Computed values

- K4AsBr [I41/amd, no. 141]: r2SCAN with spin–orbit coupling hole-band spin splitting 0.00 meV, VB spin-splitting coefficient α 0.00 eV Å, spin splitting of the conduction band 0.00 meV, linear spin-splitting coefficient of the conduction band 0.00 eV Å
- CsKSiSe3 [C2/m, no. 12]: r2SCAN with spin–orbit coupling hole-band spin splitting 0.00 meV, VB spin-splitting coefficient α 0.00 eV Å, spin splitting of the conduction band 0.00 meV, linear spin-splitting coefficient of the conduction band 0.00 eV Å
- Bi3ReO8 [I213]: r2SCAN with spin–orbit coupling hole-band spin splitting 0.00 meV, VB spin-splitting coefficient α 0.07 eV Å, spin splitting of the conduction band 19 meV
- KAuS [Cmcm, no. 63]: r2SCAN with spin–orbit coupling hole-band spin splitting 0.00 meV, VB spin-splitting coefficient α 0.00 eV Å, spin splitting of the conduction band 0.00 meV, linear spin-splitting coefficient of the conduction band 0.00 eV Å
- KYHgSe3 [Cmcm]: r2SCAN with spin–orbit coupling hole-band spin splitting 0.00 meV, VB spin-splitting coefficient α 0.00 eV Å, spin splitting of the conduction band 0.00 meV, linear spin-splitting coefficient of the conduction band 0.00 eV Å
- ordered Mg0.5Hg0.5S [Cm, no. 8]: r2SCAN with spin–orbit coupling hole-band spin splitting 15 meV, VB spin-splitting coefficient α 0.49 eV Å, spin splitting of the conduction band 0.00 meV, linear spin-splitting coefficient of the conduction band 0.09 eV Å
- Ga2(SeO4)3 (gallium(III) selenate) [R-3, no. 148]: r2SCAN with spin–orbit coupling hole-band spin splitting 0.00 meV, VB spin-splitting coefficient α 0.00 eV Å, spin splitting of the conduction band 0.00 meV, linear spin-splitting coefficient of the conduction band 0.00 eV Å
- Rb2CdGeTe4 [I-42m, no. 121]: r2SCAN with spin–orbit coupling hole-band spin splitting 0.00 meV, spin splitting of the conduction band 0.00 meV, linear spin-splitting coefficient of the conduction band 0.11 eV Å
- Tl2HgF8 [C2/m]: r2SCAN with spin–orbit coupling hole-band spin splitting 0.00 meV, VB spin-splitting coefficient α 0.00 eV Å, spin splitting of the conduction band 0.00 meV, linear spin-splitting coefficient of the conduction band 0.00 eV Å
- ordered LiGe0.5Si0.5Se2 [Pmn21, no. 31]: r2SCAN with spin–orbit coupling hole-band spin splitting 0.00 meV, VB spin-splitting coefficient α 0.05 eV Å, spin splitting of the conduction band 0.00 meV, linear spin-splitting coefficient of the conduction band 0.10 eV Å
- InBrF [C2/m, no. 12]: r2SCAN with spin–orbit coupling hole-band spin splitting 0.00 meV, VB spin-splitting coefficient α 0.00 eV Å, spin splitting of the conduction band 0.00 meV, linear spin-splitting coefficient of the conduction band 0.00 eV Å
- Mg2ZnO3 [Cmc21, no. 36]: r2SCAN with spin–orbit coupling hole-band spin splitting 0.00 meV, spin splitting of the conduction band 0.00 meV